Calculated properties

* (11-20) layered LiMoO<sub>2</sub> surface in R-3m, rhombohedral, thickness t = 4.1 Å: GGA-PBEsol surface energy 1.93 J m-2
* Sc2InN3 in C2/m, (100) surface, 9.5 Å film: DFT-LDA surface energy 2.45 J m-2
* zirconium nickel silicide (ZrNiSi<sub>2</sub>) in Pmn2<sub>1</sub>, orthorhombic, (1 0 0)-oriented surface, thickness t = 5.8 Å: PET-OMat-S (machine-learned potential) surface energy 1.39 J m-2
* β-Ga2Se3 in Cc, (010) surface, 12.0 Å film: r²SCAN+D3(BJ) (remark: doubtful: it includes the strain energy of another functional's geometry) surface energy 0.48 J m-2
* copper oxide (CuO) in P4<sub>2</sub>/mmc, tetragonal, (1 0 1)-oriented surface, thickness t = 7.7 Å: GGA-PBE surface energy 0.62 J m-2
* (11-20) ordered Mg<sub>0.5</sub>Zn<sub>0.5</sub>O surface in R-3m, rhombohedral, thickness t = 7.6 Å: SevenNet-l3i5+D3(BJ) (machine-learned potential) surface energy 2.14 J m-2
* (10-11) hcp Cu surface in P6<sub>3</sub>/mmc, hexagonal, thickness t = 3.9 Å: GGA-PBEsol surface energy 2.11 J m-2 [experiment: Cu (Fm-3m): mean surface energy = 1.67 J/m² (near melting point)]
* Ti-Mo-Al compound Ti<sub>2</sub>MoAl in Fm-3m, cubic, (1 1 0)-oriented surface, thickness t = 6.7 Å: DFT-LDA surface energy 2.44 J m-2
* Co4Pd3 in C2/m, (100) surface, 15.6 Å film: GGA-PBEsol surface energy 2.28 J m-2
* (1 0 0) t-HfO<sub>2</sub> surface, thickness t = 9.0 Å: PW91 (remark: doubtful: it includes the strain energy of another functional's geometry) surface energy 1.58 J m-2
* (1 1 0) zinc blende MgTe surface, thickness t = 4.6 Å: PET-OMAD-S+D3(BJ) (machine-learned potential) surface energy 0.49 J m-2
* Pb3SSeTe in P3m1, (11-20) surface, 4.3 Å film: MACE-MPA-0 (machine-learned potential) surface energy 0.15 J m-2
* WMoSi4 in C2/m, (100) surface, 8.1 Å film: GGA-PBEsol surface energy 2.58 J m-2
* (0 0 1) rock salt LaTe surface in Fm-3m, cubic, thickness t = 16.2 Å: GGA-PBE surface energy 0.35 J m-2
* gallium phosphide (GaP), (1 1 0)-oriented surface, thickness t = 5.8 Å: PBE+D3(BJ) surface energy 1.05 J m-2 [experiment: surface energy = 1.5 J/m² (single crystal, (110) face, indentation bend fracture)]
* (11-20) ordered Sn<sub>0.5</sub>Ge<sub>0.5</sub>Te surface in C2/m, monoclinic, thickness t = 6.5 Å: PET-OMAD-S (machine-learned potential) (remark: doubtful: the cells may differ in a second way, such as a distortion that only some of them made, so their differences needn't come from the stated change) surface energy 0.51 J m-2